Formula; Space group; Functional; Remark; Result
Nb2CAs MAX phase; -; phonons alone in PBEsol, at 300 K; -; electron mean free path λ (300 K) 7.6 nm
SrHF (strontium hydride fluoride); P4/nmm; r2SCAN; -; "ρ_calc 4.18 g cm⁻³; crystal binding energy relative to isolated atoms 4.05 eV/atom"
NiSeO4 (nickel selenate); Cmcm; r2SCAN+rVV10; -; ΔEf -0.93 eV/atom
Tm4Pt17Al3; P4/mmm; r2SCAN; 4f moments left out; magnetic moment per atom 0.00 μB/atom